{"formula": "a-HfO2 (6.7 OH nm⁻²) bearing O-Ru(dmpd)* from O-H* + Ru(dmpd)2 → O-Ru(dmpd)* + Hdmpd", "case": "H2 adsorbed, simulation cell cross-section 1.19 nm²", "xc": "transition-state theory on r2SCAN+rVV10", "remark": "not checked against measurements; one patch of a glass that a learned potential made; the precursor's own reaction is doubtful", "Arrhenius desorption activation energy of the intact molecule at 250 °C [eV]": 0.30, "log10 of the pre-exponential factor for molecular desorption in s⁻¹ at 250 °C": 15.5, "decadic logarithm of the molecular desorption rate constant in s⁻¹ at 150 °C": 11.9, "decadic logarithm of the molecular desorption rate constant in s⁻¹ at 250 °C": 12.6, "decadic logarithm of the molecular desorption rate constant in s⁻¹ at 350 °C": 13.0}
{"formula": "(2×1)-O/W(110) with 1/2 ML of O at 3-fold sites", "case": "RuO4 adsorbed, simulation cell cross-section 1.13 nm²", "xc": "transition-state theory on optB88-vdW//r2SCAN+rVV10", "remark": "not checked against measurements; a bond of the adsorbed molecule is much longer than in the gas; includes a rearrangement of the surface", "Arrhenius desorption activation energy of the intact molecule at 250 °C [eV]": 6.46, "decadic logarithm of the molecular desorption rate constant in s⁻¹ at 150 °C": -59.5, "decadic logarithm of the molecular desorption rate constant in s⁻¹ at 250 °C": -44.7, "decadic logarithm of the molecular desorption rate constant in s⁻¹ at 350 °C": -34.8, "decadic logarithm of the molecular desorption rate constant in s⁻¹ at 450 °C": -27.6}
{"formula": "clean (0001) surface of ruthenium", "case": "tris(dimethylamino)silane adsorbed on a full inhibitor layer of butanethiol (bound by BuSH → C4H9S* + ½ H2; 5.7 per nm²), less one molecule per cell,, 10 Pa gas pressure, 1.57 nm² cell", "xc": "transition-state theory on r2SCAN+rVV10", "remark": "not checked against measurements; with estimated vibrations", "log10 of the fractional coverage of physisorbed or chemisorbed intact molecules in equilibrium with the gas at 250 °C, not counting reactions": -9.4}
{"formula": "clean c-TaN(100), distorted", "case": "reaction MoO2(acac)2 → C10H13MoO6* + H* (by C-H scission, on the surface's metal atoms; MoO2(acac)2 = bis(acetylacetonato)dioxomolybdenum), 10 Pa gas pressure, 1.54 nm² cell", "xc": "transition-state theory on optB88-vdW//r2SCAN+rVV10", "remark": "r2SCAN+rVV10 missed its lab check on sticking probabilities; a structure isn't fully relaxed; assumes that the H is carried off; crowded by its periodic images; its electronic state is in doubt; other bonds change too; the adsorbed molecule has a nearly broken bond; the ideal slab's distortion is peculiar to this cell", "log10 of the site-normalised net rate (s⁻¹) at 150 °C, parallel reactions not considered": 4.2, "log10 of the site-normalised net rate (s⁻¹) at 250 °C, parallel reactions not considered": 4.1, "log10 of the site-normalised net rate (s⁻¹) at 350 °C, parallel reactions not considered": 4.1, "log10 of the site-normalised net rate (s⁻¹) at 450 °C, parallel reactions not considered": 4.0}
{"formula": "clean (111) surface of copper", "case": "HfCl4 adsorbed on a full inhibitor layer of p-toluidine (bound by toluidine → C7H8N* + ½ H2; 4.0 per nm²), simulation cell cross-section 1.48 nm²", "xc": "r2SCAN+rVV10", "shortest Hf–H distance between the molecule and an inhibitor (Hf in the molecule, H in the inhibitor) [Å]": 3.34, "precursor Hf height relative to the top of the undisturbed layer (highest heavy atom) [Å]": 2.8, "net Bader charge of the adsorbed molecule [e]": 0.00}
{"formula": "Si(100)-2×1 fully covered by H–Si–Si–NH2 dimers with the same orientation along the row", "case": "reaction [C4H9S]* + MoO2Cl2 → Cl* + [C4H9S]MoO2Cl at a full inhibitor layer of butanethiol (bound by BuSH + NH2* → C4H9S* + NH3; 3.4 per nm²), simulation cell cross-section 1.18 nm²", "xc": "optB88-vdW//r2SCAN+rVV10", "remark": "not checked against measurements; an unconfirmed saddle", "ΔE‡ relative to the separated reactants [eV]": 0.65, "activation energy Ea referenced to the adsorbed state [eV]": 1.16}
{"formula": "amorphous SiO2 with 4.1 OH per nm²", "case": "HfCl4 adsorbed on a full inhibitor layer of benzoic acid (bound by PhCOOH + OH* → C7H5O2* + H2O; 3.4 per nm²), less one molecule per cell,, 1.45 nm² cell", "xc": "transition-state theory on rev-vdW-DF2//r2SCAN+rVV10", "remark": "not checked against measurements; one patch of a glass that a learned potential made; the slab has a lower form; with estimated vibrations", "Arrhenius desorption activation energy of the intact molecule at 250 °C [eV]": 1.33, "decadic logarithm of the molecular desorption rate constant in s⁻¹ at 150 °C": 2.4, "decadic logarithm of the molecular desorption rate constant in s⁻¹ at 250 °C": 5.5, "decadic logarithm of the molecular desorption rate constant in s⁻¹ at 350 °C": 7.5}
{"formula": "bare (100) face of TiN", "case": "Mo(CO)6 adsorbed on a full inhibitor layer of 1,3-dimethylimidazol-2-ylidene (bound by IMe → C5H7N2* + ½ H2; 3.4 per nm²), less one molecule per cell,, simulation cell cross-section 1.78 nm²", "xc": "r2SCAN+rVV10", "minimum O(molecule)–Ti(surface) distance [Å]": 2.49, "precursor Mo height relative to the top of the undisturbed layer (highest heavy atom) [Å]": 0.4, "net Bader charge of the adsorbed molecule [e]": -0.62}
{"formula": "amorphous Ta2O5 surface of 4.7 OH/nm² carrying the O-MoO2Br* product of the MoO2Br2 step O-H* + MoO2Br2 → O-MoO2Br* + HBr", "case": "H2 adsorbed, simulation cell cross-section 1.27 nm²", "xc": "optB88-vdW//r2SCAN+rVV10", "remark": "not checked against measurements; one patch of a glass that a learned potential made; the precursor's own reaction is doubtful; the reference surface relaxed to a lower form; the slab has a lower form", "adsorption energy for molecular (undissociated) adsorption, negative if favorable [eV]": -0.14}
{"formula": "wurtzite CoO(0001) with 5.7 bridging OH per nm² (a model of cobalt's native oxide), carrying the product of Ru(tmm)(CO)3 → C7H5O3Ru* + H* (by C-H scission, and then H2O leaves to the gas, taking the surface's OH with it)", "case": "reaction Ru(CO)3(C4H5)* + H2 → Ru(CO)2(C4H5)(H2)* + CO, 1.40 nm² cell, gas at 10 Pa", "xc": "transition-state theory on optB88-vdW//r2SCAN+rVV10", "remark": "not checked against measurements; a lower path may exist; the precursor's own reaction is doubtful; this method nearly closes the oxide's gap", "activation energy for reaction out of the adsorbed state from the Arrhenius equation at 250 °C [eV]": 1.30, "base-10 logarithm of the unimolecular rate constant from the adsorbed state in s⁻¹ at 250 °C": -1.4, "log10 kr (reverse reaction, kr in s⁻¹) at 250 °C": 7.3, "log10 of the reaction probability per surface collision at 250 °C": -14.8}
{"formula": "hydroxylated hexagonal La2O3(0001), with 10.0 OH per nm²", "case": "HfCl4 adsorbed on a full inhibitor layer of butanethiol (bound by BuSH + OH* → C4H9S* + H2O; 5.8 per nm²), less one molecule per cell,, 1.20 nm² cell", "xc": "transition-state theory on r2SCAN+rVV10", "remark": "not checked against measurements; the slab has a lower form; the surface has many forms, and lower ones may exist; with estimated vibrations", "Arrhenius desorption activation energy of the intact molecule at 250 °C [eV]": 0.45, "log10 of the pre-exponential factor for molecular desorption in s⁻¹ at 250 °C": 16.5, "decadic logarithm of the molecular desorption rate constant in s⁻¹ at 150 °C": 11.1, "decadic logarithm of the molecular desorption rate constant in s⁻¹ at 250 °C": 12.2, "decadic logarithm of the molecular desorption rate constant in s⁻¹ at 350 °C": 12.9}
{"formula": "bare NiSi(010), in the setting Pnma, whose b is the shortest axis", "case": "tetrakis(dimethylamido)hafnium adsorbed on a full inhibitor layer of butanethiol (bound by BuSH → C4H9S* + H*; 4.4 per nm²), less one molecule per cell,, 1.13 nm² cell", "xc": "transition-state theory on r2SCAN+rVV10", "remark": "not checked against measurements; crowded by its periodic images; the reference layer relaxed to a lower form; the slab has a lower form; with estimated vibrations", "decadic logarithm of the molecular desorption rate constant in s⁻¹ at 150 °C": 12.7}
{"formula": "a-Si3N4 with 4.3 NH2/nm² and 4.3 NH/nm²", "case": "reaction N-H* + HfCl4 → N-HfCl3* + HCl at a full inhibitor layer of pinacolborane (bound by HBpin + H* → BC6H12O2* + H2; 1.7 per nm²), less one molecule per cell,, 10 Pa gas pressure, 1.16 nm² cell", "xc": "transition-state theory on rev-vdW-DF2//r2SCAN+rVV10", "remark": "not checked against measurements; its edge-sharing tetrahedra may be unusually reactive; one patch of a glass that a learned potential made; the slab has a lower form; with estimated vibrations", "activation energy for reaction out of the adsorbed state from the Arrhenius equation at 250 °C [eV]": 0.81, "base-10 logarithm of the unimolecular rate constant from the adsorbed state in s⁻¹ at 250 °C": 5.3, "log10 kr (reverse reaction, kr in s⁻¹) at 250 °C": 11.0, "activation energy from the local Arrhenius slope for gaseous product desorption at 250 °C [eV]": 0.49, "base-10 logarithm of the product desorption rate constant in s⁻¹ at 250 °C": 11.1, "log10 of the reaction probability per surface collision at 250 °C": 0.0}
{"formula": "pristine Si–Co–Si trilayer-terminated CoSi2(111)", "case": "reaction [C6H6N]* + MoCl5 → Cl* + [C6H6N]MoCl4 at a full inhibitor layer of aniline (bound by aniline → C6H6N* + H*; 3.6 per nm²), 10 Pa gas pressure, 1.10 nm² cell", "xc": "transition-state theory on r2SCAN+rVV10", "remark": "not checked against measurements; an unconfirmed saddle; the adsorbed precursor is ionized, so this holds only at about one per cell; with estimated vibrations", "log10 of the attempt frequency for reaction from the adsorbed state in s⁻¹ at 400 °C": 11.2, "base-10 logarithm of the unimolecular rate constant from the adsorbed state in s⁻¹ at 400 °C": -0.8}
{"formula": "clean (110) surface of molybdenum", "case": "reaction Ru(cymene)(chd) → C16H21Ru* + H* (by C-H scission; Ru(cymene)(chd) = (1,3-cyclohexadiene)(p-cymene)ruthenium), simulation cell cross-section 1.12 nm²", "xc": "RPBE//r2SCAN+rVV10", "remark": "r2SCAN+rVV10 missed its lab check on barriers; crowded by its periodic images; the adsorbed molecule has a nearly broken bond", "activation energy Ea referenced to the adsorbed state [eV]": 1.79}
{"formula": "amorphous MoO3, OH coverage 4.1 nm⁻² (native MoOx model)", "case": "reaction O-H* + Ru(tmm)(CO)3 → O-Ru(CO)3(tmm·H)* (Ru(tmm)(CO)3 = tricarbonyl(trimethylenemethane)ruthenium) at a full inhibitor layer of pyridine (bound by pyridine → C5H4N* + H*; 2.0 per nm²), less one molecule per cell,, 10 Pa gas pressure, 1.46 nm² cell", "xc": "transition-state theory on optB88-vdW//r2SCAN+rVV10", "remark": "not checked against measurements; a structure isn't fully relaxed; from a constrained structure, not a true saddle; one patch of a glass that a learned potential made; with estimated vibrations", "activation energy for reaction out of the adsorbed state from the Arrhenius equation at 250 °C [eV]": 0.67, "base-10 logarithm of the unimolecular rate constant from the adsorbed state in s⁻¹ at 250 °C": 6.7, "log10 kr (reverse reaction, kr in s⁻¹) at 250 °C": 4.9, "log10 of the gross forward rate per site in s⁻¹ at 250 °C, not corrected for the reverse reaction": 1.1}
{"formula": "bare NiAl(110)", "case": "reaction MoF6 → MoF5* + F*, 0.92 nm² cell, gas at 10 Pa", "xc": "transition-state theory on r2SCAN+rVV10", "remark": "this method missed its lab check on sticking probabilities; a higher saddle may lie on the way; a lower path may exist; other bonds change too", "log10 kr (reverse reaction, kr in s⁻¹) at 250 °C": 6.6, "log10 of the reaction probability per surface collision at 250 °C": 0.0}
{"formula": "clean (111) surface of platinum", "case": "reaction HfCp(NMe2)3 → Hf(C5H5)(NMe2)2* + NMe2* (HfCp(NMe2)3 = (cyclopentadienyl)tris(dimethylamido)hafnium), simulation cell cross-section 1.07 nm²", "xc": "optB88-vdW//r2SCAN+rVV10", "remark": "r2SCAN+rVV10 missed its lab check on barriers; crowded by its periodic images; its electronic state is in doubt; other bonds change too; the saddle covers only part of the step; the saddle may be that of another motion", "activation energy Ea referenced to the adsorbed state [eV]": 0.44, "ΔE‡ relative to the separated reactants [eV]": -2.25}
{"formula": "bare C54-TiSi2(001) slab", "case": "reaction Hf(NMe2)4 → Hf(NMe2)3* + NMe2* (Hf(NMe2)4 = tetrakis(dimethylamido)hafnium) at a full inhibitor layer of acetic acid (bound by AcOH → C2H3O2* + H*; 3.2 per nm²), less one molecule per cell,, 10 Pa gas pressure, 1.57 nm² cell", "xc": "transition-state theory on rev-vdW-DF2//r2SCAN+rVV10", "remark": "not checked against measurements; a higher saddle may lie on the way; no saddle was found; the product can fall back, so it assumes a further step that takes 1 s; the products lie above the transition state; the slab has a lower form; with estimated vibrations", "log10 of the site-normalised net rate (s⁻¹) at 150 °C, parallel reactions not considered": -25.7}
{"formula": "hydrogen-passivated Si0.5Ge0.5(100)-(2×1) surface with a single H on every dimer atom", "case": "reaction Ge-H* + Ru(EtCp)2 → Ge-Ru(EtCp)* + EtCpH (Ru(EtCp)2 = bis(ethylcyclopentadienyl)ruthenium), simulation cell cross-section 1.22 nm²", "xc": "r2SCAN+rVV10", "remark": "one random arrangement of the alloy", "zero-point energy correction to the transition-state energy relative to the separated reactants [eV]": 0.05}